When Ag2La2O5 in C2/m (at 8 GPa) is calculated with PET-OMAD-S (machine-learned potential) (remark: without LO-TO splitting), the highest phonon wavenumber at q = 0 (without LO–TO splitting) is 561 cm-1.
We ran SevenNet-0 (machine-learned potential) on Zn5S2SeTe2 in Cm (-2% biaxial strain in the (001) plane) (remark: without LO-TO splitting) and found that its highest phonon wavenumber at q = 0 (without LO–TO splitting) is 257 cm-1.
When Ga3InPAs3 in R3m is calculated with PBEsol (remark: without LO-TO splitting), the highest phonon wavenumber at q = 0 (without LO–TO splitting) is 326 cm-1.
We ran PBEsol on indium(III) arsenate in Cmcm (remark: without LO-TO splitting) and found that its highest phonon wavenumber at q = 0 (without LO–TO splitting) is 871 cm-1.